First-principles data

Calculations on the band of the symmetric C-H stretch of CH3 bonded to Si (3 modes per cell) at the reacting site before the step O-SiMe3* + GaMe3 → O-GaMe2* + SiMe4 (earlier: SiMe3(NMe2) binds at O-H and loses NMe2 as HNMe2) on α-cristobalite SiO2(101) with 4.9 single silanols per nm² (1.6 nm² cell) with GGA-PBEsol (remark: not checked against measurements) yield an out-of-plane IR intensity per cell of 1.6 km/mol.